Simulation summary

La₂ScAlO₆ [P4/mmm, no. 123], under 4 GPa pressure by r²SCAN -> electron band mass 0.58 mₑ
SrCaHf2O6 [P4/mmm], at 3 GPa by GGA-PBE (remark: doubtful) -> reciprocal of the direction-averaged inverse hole effective mass 1.288 mₑ
ZrWGe₂ [Immm, no. 71] by GGA-PBEsol (remark: doubtful: it includes the strain energy of another functional's geometry) -> formation energy from the elements -0.13 eV/atom
ordered CdS₀.₅Se₀.₅ [P3m1, no. 156], under 0.5 GPa pressure by PBE+D4 -> atomic volume 26.7 Å3/atom
LaPdRuSn₂ [I4̄m2, no. 119], +1.6% uniaxial strain parallel to [001] by GGA-PBE -> cell length a 4.430 angstrom, cell parameter along the c axis 11.66 angstrom, theoretical density 8.475 g cm⁻³, average distance from each atom to its closest neighbor 2.805 angstrom, minimum first-shell coordination distance d_min of La 3.463 angstrom, longest La–neighbour distance in the first coordination sphere 3.660 angstrom
K₃NaTe₂O₆ [P3̄, no. 147] by optB88-vdW -> calculated band-gap energy 3.59 eV
CrTi₆C₄Al [P6̄m2, no. 187], ε_biax = -0.5% in the (0001) plane by r²SCAN -> net magnetic moment μ 0.19 μB/atom
MoSnS₂Te₂ [P6̄m2, no. 187], under 4.5 GPa pressure by rev-vdW-DF2 -> cell length a 3.522 angstrom, cell parameter along the c axis 12.14 angstrom, theoretical density 6.799 g cm⁻³, average distance from each atom to its closest neighbor 2.661 angstrom, minimum first-shell coordination distance d_min of Mo 2.714 angstrom, longest Mo–neighbour distance in the first coordination sphere 2.714 angstrom